rock-salt ZrN (space group Fm-3m), S substituting for N, 1 in 16 by PBEsol → mean density of states in a window of roughly ±0.4 eV centred on E$_F$ 0.320 states/eV per atom